DFT results

β-Si3N4(0001) with 6.0 OH and 6.0 NH per nm², carrying the product of O-H* + Ru(EtCp)2 → O-Ru(EtCp)* + EtCpH, H2 adsorbed, 1.50 nm² cell | r²SCAN+rVV10 (remark: not checked against measurements; includes a rearrangement of the surface; the slab has a lower form) | ΔE_ads for the molecularly adsorbed state (negative = stable): -0.45 eV
amorphous SiO2 with 4.1 OH per nm², tricarbonyl(trimethylenemethane)ruthenium adsorbed on a full inhibitor layer of trimethoxy(propyl)silane (bound by Si(nPr)(OMe)3 + H* → SiC5H13O2* + CH4O; 2.8 per nm²), less one molecule per cell,, 1.45 nm² cell | r²SCAN+rVV10 (remark: not checked against measurements; one patch of a glass that a learned potential made; the slab has a lower form) | ΔE_ads for the molecularly adsorbed state (negative = stable): -0.84 eV
amorphous Al2O3 with 7.2 OH per nm², Mo(CO)6 adsorbed on a full inhibitor layer of aniline (bound by aniline + OH* → C6H6N* + H2O; 4.5 per nm²), less one molecule per cell,, 1.11 nm² cell | r²SCAN+rVV10 (remark: not checked against measurements; one patch of a glass that a learned potential made; the slab has a lower form) | ΔE_ads for the molecularly adsorbed state (negative = stable): -0.48 eV
bare Ru(0001), bis(ethylcyclopentadienyl)ruthenium adsorbed on a full inhibitor layer of C6H6 (bound by C6H6 → C6H6*; 2.5 per nm²), 1.57 nm² cell | optB88-vdW//r²SCAN+rVV10 (remark: not checked against measurements) | ΔE_ads for the molecularly adsorbed state (negative = stable): -0.95 eV
clean TiN(100), MoCl5 adsorbed on a full inhibitor layer of butylphosphonic acid (bound by BuPO3H2 → PC4H10O3* + ½ H2; 5.6 per nm²), 1.78 nm² cell | r²SCAN+rVV10 (remark: not checked against measurements; the adsorbed precursor is ionized, so this holds only at about one per cell) | ΔE_ads for the molecularly adsorbed state (negative = stable): -1.33 eV
bare molybdenum(110), MoCl5 adsorbed on a full inhibitor layer of butyl(dimethylamino)dimethylsilane (bound by SiMe2(nBu)(NMe2) → SiC8H20N* + ½ H2; 2.0 per nm²), less one molecule per cell,, 1.54 nm² cell | optB88-vdW//r²SCAN+rVV10 (remark: not checked against measurements) | ΔE_ads for the molecularly adsorbed state (negative = stable): -6.22 eV
bare tungsten(110), bis(diethylamino)silane adsorbed, 1.13 nm² cell | optB88-vdW//r²SCAN+rVV10 (remark: not checked against measurements; crowded by its periodic images) | ΔE_ads for the molecularly adsorbed state (negative = stable): -3.40 eV
amorphous HfO₂ film surface with an areal OH density of 6.7/nm², methoxo(methyl)bis(methylcyclopentadienyl)hafnium adsorbed on a full inhibitor layer of acetylacetone (enol) (bound by Hacac + OH* → C5H7O2* + H2O; 3.3 per nm²), less one molecule per cell,, 1.19 nm² cell | r²SCAN+rVV10 (remark: not checked against measurements; one patch of a glass that a learned potential made) | ΔE_ads for the molecularly adsorbed state (negative = stable): -0.86 eV